Calculated properties

Crystal, Space group, Method, Remark, E_form [eV atom⁻¹]
C4H6S, C2/c, r²SCAN+D3(BJ), -, 0.0
In2Si2O7, C2/m, MS2, doubtful: it includes the strain energy of another functional's geometry, -2.4
CaSbTe2F, P4/nmm, PET-MAD-S 1.6+D3(BJ) (machine-learned potential), -, -1.7
Fe2TlSe2, I4/mmm, DFT (PBEsol), -, -0.2
Au4In3Sb3, P3m1, r²SCAN+D3(BJ), doubtful: it includes the strain energy of another functional's geometry, -0.1
Ag7AuCd2Sb, Cm, DFT (PBEsol), -, 0.0
AgCd2GaS2Se2, Cm, r2SCAN meta-GGA, -, -0.6
V2MoPb, Ama2, DFT (PBEsol), -, 0.2
Cs2PtCl4IBr, I4mm, r2SCAN meta-GGA, -, -1.4
Zr2TiCo3Cu6, Cmcm, r²SCAN+rVV10, doubtful: it includes the strain energy of another functional's geometry, -0.1
ordered Zn0.25Cd0.75Te, Pm-3m, r2SCAN meta-GGA, -, -0.3
In3GaAl3Sb7, R3m, r2SCAN meta-GGA, -, -0.2
ZrNb5C4, P3m1, MS1, -, -0.4
YPt2Ge2, I4/mmm, DFT (PBEsol), -, -0.8
Ag5FCl4, I4/mmm, r2SCAN meta-GGA, -, -0.7
Ta2W3Ti2, R-3m, optB88-vdW, doubtful: it includes the strain energy of another functional's geometry, 0.0
Sn7Ge6Si, R3m, PET-MAD-S 1.6 (machine-learned potential), -, 0.1
Y3RhPd2Ga3, P-62m, r2SCAN meta-GGA, -, -0.9
CaCu6As2, P4/mmm, AM05, doubtful: it includes the strain energy of another functional's geometry, -0.2
RuCuAl, Imma, DFT-LDA, doubtful: it includes the strain energy of another functional's geometry, -0.1
KBaHgBi, F-43m, r2SCAN meta-GGA, -, -0.8
Fe2Pt3Pd2, C2/m, DFT (PBEsol), -, -0.1
C10H24N2O4, C2/m, MACE-MPA-0+D3(BJ) (machine-learned potential), -, -0.6
Ba2CdF6, I4/mmm, r2SCAN meta-GGA, -, -3.6